DFT results

DFT (r2SCAN) predicts that cubic Ca3 In2 Pd6 (Im3̄m) has a ⟨V_Bader⟩(Ca) of 16.1 Å³, a ⟨V_Bader⟩(Pd) of 21.6 Å³ and a ⟨V_Bader⟩(In) of 26.6 Å³. r2SCAN+rVV10 gives monoclinic Gd1 I6 Na2 Tl1 (C2) a ⟨V_Bader⟩(Na) of 10.1 Å³, a ⟨V_Bader⟩(Tl) of 33.1 Å³, a ⟨V_Bader⟩(Gd) of 18.3 Å³ and a ⟨V_Bader⟩(I) of 54.2 Å³. r2SCAN+U+rVV10 gives orthorhombic C₃H₇MnNO₆ (Pna2₁) a ⟨V_Bader⟩(N) of 14.9 Å³, a ⟨V_Bader⟩(H) of 4.2 Å³, a ⟨V_Bader⟩(Mn) of 10.1 Å³, a ⟨V_Bader⟩(C) of 6.0 Å³ and a ⟨V_Bader⟩(O) of 15.7 Å³. DFT (r2SCAN) gives TbCuGe (P63mc) a ⟨V_Bader⟩(Tb) of 17.1 Å³, a ⟨V_Bader⟩(Cu) of 16.5 Å³ and a ⟨V_Bader⟩(Ge) of 23.7 Å³. r2SCAN+U predicts that monoclinic Ca1 Fe1 La1 O6 Ta1 (Pc) has a ⟨V_Bader⟩(Ca) of 11.8 Å³, a ⟨V_Bader⟩(La) of 17.5 Å³, a ⟨V_Bader⟩(Fe) of 9.3 Å³, a ⟨V_Bader⟩(Ta) of 8.8 Å³ and a ⟨V_Bader⟩(O) of 13.1 Å³. r2SCAN+rVV10 gives orthorhombic Ba2 Bi3 Pd2 (Cmcm) a ⟨V_Bader⟩(Ba) of 27.3 Å³, a ⟨V_Bader⟩(Pd) of 22.5 Å³ and a ⟨V_Bader⟩(Bi) of 35.5 Å³. DFT (r2SCAN) predicts that CuIn2 (C2/c) has a ⟨V_Bader⟩(Cu) of 15.3 Å³ and a ⟨V_Bader⟩(In) of 21.7 Å³. r2SCAN+rVV10 gives monoclinic In1 Se3 Tl1 Zr1 (P2₁/m) a ⟨V_Bader⟩(Tl) of 32.2 Å³, a ⟨V_Bader⟩(In) of 24.5 Å³, a ⟨V_Bader⟩(Zr) of 13.6 Å³ and a ⟨V_Bader⟩(Se) of 31.3 Å³. DFT (r2SCAN) gives orthorhombic Co1 Ti1 V2 (Immm) a ⟨V_Bader⟩(Ti) of 10.2 Å³, a ⟨V_Bader⟩(V) of 13.0 Å³ and a ⟨V_Bader⟩(Co) of 16.8 Å³. r2SCAN+rVV10 predicts that rhombohedral Br6 Cs1 P1 Tl2 (R3m) has a ⟨V_Bader⟩(Cs) of 38.4 Å³, a ⟨V_Bader⟩(Tl) of 33.5 Å³, a ⟨V_Bader⟩(P) of 14.6 Å³ and a ⟨V_Bader⟩(Br) of 36.5 Å³. DFT (r2SCAN) predicts that hexagonal Sc2 Si1 (P6̄2m) has a ⟨V_Bader⟩(Sc) of 13.5 Å³ and a ⟨V_Bader⟩(Si) of 34.1 Å³. DFT (r2SCAN) gives tetragonal Fe1 Pd6 V1 (P4/mmm) a ⟨V_Bader⟩(V) of 10.0 Å³, a ⟨V_Bader⟩(Fe) of 10.9 Å³ and a ⟨V_Bader⟩(Pd) of 15.8 Å³. DFT (r2SCAN) predicts that rhombohedral Co3 Hf2 Zn1 (R3̄m) has a ⟨V_Bader⟩(Hf) of 14.4 Å³, a ⟨V_Bader⟩(Co) of 14.3 Å³ and a ⟨V_Bader⟩(Zn) of 14.2 Å³. r2SCAN+rVV10 gives orthorhombic Ce1 Hg1 S5 Sr2 (Cmc2₁) a ⟨V_Bader⟩(Sr) of 19.0 Å³, a ⟨V_Bader⟩(Ce) of 18.3 Å³, a ⟨V_Bader⟩(Hg) of 22.7 Å³ and a ⟨V_Bader⟩(S) of 28.5 Å³. DFT (r2SCAN) gives tetragonal Ga5 Mg1 Pd1 (P4/mmm) a ⟨V_Bader⟩(Mg) of 5.9 Å³, a ⟨V_Bader⟩(Pd) of 20.1 Å³ and a ⟨V_Bader⟩(Ga) of 19.4 Å³. DFT (r2SCAN) predicts that Sr2ZnRuO6 (P21/c) has a ⟨V_Bader⟩(Sr) of 15.6 Å³, a ⟨V_Bader⟩(Zn) of 8.1 Å³, a ⟨V_Bader⟩(Ru) of 9.1 Å³ and a ⟨V_Bader⟩(O) of 12.3 Å³. DFT (r2SCAN) predicts that trigonal Ba2 P7 Pd12 (P3̄) has a ⟨V_Bader⟩(Ba) of 22.2 Å³, a ⟨V_Bader⟩(Pd) of 16.3 Å³ and a ⟨V_Bader⟩(P) of 15.6 Å³. DFT (r2SCAN) gives VMoSb4 (Cm) a ⟨V_Bader⟩(V) of 11.9 Å³, a ⟨V_Bader⟩(Mo) of 17.0 Å³ and a ⟨V_Bader⟩(Sb) of 24.9 Å³. r2SCAN+U gives monoclinic F7 K2 W1 (C2/c) a ⟨V_Bader⟩(K) of 19.7 Å³, a ⟨V_Bader⟩(W) of 9.3 Å³ and a ⟨V_Bader⟩(F) of 15.1 Å³. DFT (r2SCAN) predicts that orthorhombic Ga1 Ir2 Ni5 (Fmmm) has a ⟨V_Bader⟩(Ni) of 10.6 Å³, a ⟨V_Bader⟩(Ir) of 15.9 Å³ and a ⟨V_Bader⟩(Ga) of 11.2 Å³. DFT (r2SCAN) gives monoclinic Ga3 Mg7 (C2/m) a ⟨V_Bader⟩(Mg) of 8.9 Å³ and a ⟨V_Bader⟩(Ga) of 45.8 Å³. DFT (r2SCAN) predicts that CmMnSbO (P4/nmm) has an average QTAIM atomic volume of Cm of 19.1 Å³, a ⟨V_Bader⟩(Mn) of 15.0 Å³, a ⟨V_Bader⟩(Sb) of 34.4 Å³ and a ⟨V_Bader⟩(O) of 12.8 Å³. DFT (r2SCAN) gives tetragonal Au2 Cu1 Mg1 (P4/mmm) a ⟨V_Bader⟩(Mg) of 5.3 Å³, a ⟨V_Bader⟩(Cu) of 12.9 Å³ and a ⟨V_Bader⟩(Au) of 22.4 Å³. DFT (r2SCAN) predicts that orthorhombic As1 Mn5 Rh6 (Immm) has a ⟨V_Bader⟩(Mn) of 10.4 Å³, a ⟨V_Bader⟩(Rh) of 16.9 Å³ and a ⟨V_Bader⟩(As) of 14.0 Å³. DFT (r2SCAN) gives trigonal Cd2 F9 K3 Li1 (P3̄m1) a ⟨V_Bader⟩(K) of 19.4 Å³, a ⟨V_Bader⟩(Li) of 2.9 Å³, a ⟨V_Bader⟩(Cd) of 12.7 Å³ and a ⟨V_Bader⟩(F) of 15.2 Å³. r2SCAN+U gives monoclinic Br4 Cl2 Cs2 Np1 (C2/m) a ⟨V_Bader⟩(Cs) of 40.0 Å³, a ⟨V_Bader⟩(Np) of 19.0 Å³, a ⟨V_Bader⟩(Br) of 40.5 Å³ and a ⟨V_Bader⟩(Cl) of 34.9 Å³. DFT (r2SCAN) gives Co2Ni3Pd (R-3m) a ⟨V_Bader⟩(Co) of 10.7 Å³, a ⟨V_Bader⟩(Ni) of 10.9 Å³ and a ⟨V_Bader⟩(Pd) of 14.6 Å³. DFT (r2SCAN) gives trigonal Cr2 Cs1 O8 Rb3 (P3̄m1) a ⟨V_Bader⟩(Cs) of 35.7 Å³, a ⟨V_Bader⟩(Rb) of 27.1 Å³, a ⟨V_Bader⟩(Cr) of 7.3 Å³ and a ⟨V_Bader⟩(O) of 18.8 Å³. DFT (r2SCAN) predicts that rhombohedral In4 Pd1 Rh3 (R3̄m) has a ⟨V_Bader⟩(Rh) of 18.3 Å³, a ⟨V_Bader⟩(Pd) of 17.7 Å³ and a ⟨V_Bader⟩(In) of 15.3 Å³. DFT (r2SCAN) predicts that hexagonal In4 Na1 Rb1 (P6/mmm) has a ⟨V_Bader⟩(Rb) of 31.9 Å³, a ⟨V_Bader⟩(Na) of 9.8 Å³ and a ⟨V_Bader⟩(In) of 37.8 Å³. DFT (r2SCAN) gives Fe2MnAl (P4mm) a ⟨V_Bader⟩(Fe) of 13.6 Å³, a ⟨V_Bader⟩(Mn) of 13.9 Å³ and a ⟨V_Bader⟩(Al) of 10.1 Å³. r2SCAN+rVV10 predicts that monoclinic O5 Sn2 W1 (P2₁/c) has a ⟨V_Bader⟩(Sn) of 25.1 Å³, a ⟨V_Bader⟩(W) of 9.2 Å³ and a ⟨V_Bader⟩(O) of 14.3 Å³.